{"compound": "cesium tetrabromomanganate(II)", "space_group": "Pnma, no. 62", "method": "r2SCAN+U+rVV10 and HSE06", "high-frequency dielectric constant": 2.82, "ionic dielectric constant": 4.60, "refractive index": 1.68, "optical birefringence": 0.023, "reflectance R (hν < E_g)": 0.064, "clamped-ion polarisability [Å³ per formula unit]": 24.0}
{"compound": "K2CoO2", "space_group": "P21/c", "method": "hybrid DFT (HSE06)", "high-frequency dielectric constant": 2.84, "refractive index": 1.69, "optical birefringence": 0.114, "reflectance R (hν < E_g)": 0.065, "clamped-ion polarisability [Å³ per formula unit]": 8.66}
{"compound": "vanadium sesquioxide", "space_group": "C2/c, no. 15", "method": "hybrid DFT (HSE06)", "high-frequency dielectric constant": 5.69, "refractive index": 2.39, "optical birefringence": 0.140, "reflectance R (hν < E_g)": 0.168, "clamped-ion polarisability [Å³ per formula unit]": 7.39}
{"compound": "SrB4S7", "space_group": "Pmn21, no. 31", "method": "DFT (r2SCAN)", "high-frequency dielectric constant": 5.92, "ionic dielectric constant": 4.83, "refractive index": 2.43, "optical birefringence": 0.036, "reflectance R (hν < E_g)": 0.174, "clamped-ion polarisability [Å³ per formula unit]": 28.8}
{"compound": "Mg(XeF2)2(AsF6)2", "space_group": "Pbam, no. 55", "method": "r2SCAN and r2SCAN+rVV10", "high-frequency dielectric constant": 2.10, "ionic dielectric constant": 1.98, "refractive index": 1.45, "optical birefringence": 0.111, "reflectance R (hν < E_g)": 0.034, "clamped-ion polarisability [Å³ per formula unit]": 21.3}
{"compound": "BaZnBe2(BO3)2F2", "space_group": "P-3, no. 147", "method": "hybrid DFT (HSE06)", "high-frequency dielectric constant": 2.82, "refractive index": 1.68, "optical birefringence": 0.060, "reflectance R (hν < E_g)": 0.064, "clamped-ion polarisability [Å³ per formula unit]": 12.7}
{"compound": "KBaPS4", "space_group": "Pnma, no. 62", "method": "hybrid DFT (HSE06)", "high-frequency dielectric constant": 3.73, "refractive index": 1.93, "optical birefringence": 0.064, "reflectance R (hν < E_g)": 0.101, "clamped-ion polarisability [Å³ per formula unit]": 21.8}
{"compound": "GaAlTeO6", "space_group": "P42nm", "method": "hybrid DFT (HSE06)", "high-frequency dielectric constant": 3.66, "refractive index": 1.91, "optical birefringence": 0.079, "reflectance R (hν < E_g)": 0.098, "clamped-ion polarisability [Å³ per formula unit]": 10.1}
{"compound": "Sc(TeO3)F", "space_group": "Pnna, no. 52", "method": "DFT (r2SCAN)", "high-frequency dielectric constant": 3.66, "ionic dielectric constant": 8.57, "refractive index": 1.91, "optical birefringence": 0.060, "reflectance R (hν < E_g)": 0.098, "clamped-ion polarisability [Å³ per formula unit]": 9.96}
{"compound": "Y2SiO4(CO3)", "space_group": "P-1, no. 2", "experimental value": "refractive index 1.824 (iimoriite, at 589 nm, triclinic mineral)", "method": "hybrid DFT (HSE06)", "high-frequency dielectric constant": 3.18, "refractive index": 1.78, "optical birefringence": 0.083, "reflectance R (hν < E_g)": 0.079, "clamped-ion polarisability [Å³ per formula unit]": 12.6}
{"compound": "ZrSeS", "space_group": "P3m1, no. 156", "method": "hybrid DFT (HSE06)", "high-frequency dielectric constant": 8.53, "refractive index": 2.92, "optical birefringence": 0.890, "reflectance R (hν < E_g)": 0.240, "clamped-ion polarisability [Å³ per formula unit]": 12.4}
{"compound": "rock salt lithium chloride", "experimental value": "electronic permittivity 2.75 (optical), refractive index 1.662 (at 589 nm, 298 K)", "method": "DFT (r2SCAN)", "high-frequency dielectric constant": 2.83, "ionic dielectric constant": 9.43, "refractive index": 1.68, "optical birefringence": 0.000, "reflectance R (hν < E_g)": 0.065, "clamped-ion polarisability [Å³ per formula unit]": 3.02}
{"compound": "CuGe2P3", "space_group": "Cc, no. 9", "method": "DFT (r2SCAN)", "high-frequency dielectric constant": 15.9, "ionic dielectric constant": 1.33, "refractive index": 3.99, "optical birefringence": 0.202, "reflectance R (hν < E_g)": 0.359, "clamped-ion polarisability [Å³ per formula unit]": 22.8}
{"compound": "Li2Sn(OH)6·2H2O", "space_group": "P21/c", "method": "hybrid DFT (HSE06)", "high-frequency dielectric constant": 2.49, "refractive index": 1.58, "optical birefringence": 0.024, "reflectance R (hν < E_g)": 0.050, "clamped-ion polarisability [Å³ per formula unit]": 12.9}
{"compound": "BiScO4", "space_group": "Cmmm, no. 65", "method": "hybrid DFT (HSE06)", "high-frequency dielectric constant": 4.79, "refractive index": 2.19, "optical birefringence": 0.267, "reflectance R (hν < E_g)": 0.139, "clamped-ion polarisability [Å³ per formula unit]": 10.3}
{"compound": "Sc2Te5O13", "space_group": "P-1, no. 2", "method": "hybrid DFT (HSE06)", "high-frequency dielectric constant": 4.37, "refractive index": 2.09, "optical birefringence": 0.094, "reflectance R (hν < E_g)": 0.124, "clamped-ion polarisability [Å³ per formula unit]": 35.3}